Calculated properties

Compound & Case & Method & Remark & Result \\
\hline
(0001) surface of β-Si3N4 with 6.0 OH and 6.0 NH groups per square nanometre & bis(dimethylamino)dimethylsilane adsorbed, 1.50 nm² cell & transition-state theory on optB88-vdW//r2SCAN+rVV10 & not checked against measurements; the slab has a lower form & Arrhenius desorption activation energy of the intact molecule at 250 °C 1.06 eV; log10(k_des/s⁻¹) for molecular desorption at 150 °C 5.5; log10(k_des/s⁻¹) for molecular desorption at 250 °C 8.0; log10(k_des/s⁻¹) for molecular desorption at 350 °C 9.6; log10(k_des/s⁻¹) for molecular desorption at 450 °C 10.8 \\
amorphous SiO2 with 4.1 OH per nm² & MoO2Cl2 adsorbed on a full inhibitor layer of trimethoxy(phenyl)silane (bound by SiPh(OMe)3 + H* → SiC8H11O2* + CH4O; 2.1 per nm²), less one molecule per cell,, 1.45 nm² cell & transition-state theory on HSE06-D3(BJ)//r2SCAN+rVV10 & not checked against measurements; one patch of a glass that a learned potential made; the reference layer relaxed to a lower form; the slab has a lower form; with estimated vibrations & Arrhenius desorption activation energy of the intact molecule at 400 °C 1.08 eV; log10(k_des/s⁻¹) for molecular desorption at 250 °C 7.2; log10(k_des/s⁻¹) for molecular desorption at 400 °C 9.6; log10(k_des/s⁻¹) for molecular desorption at 550 °C 11.1 \\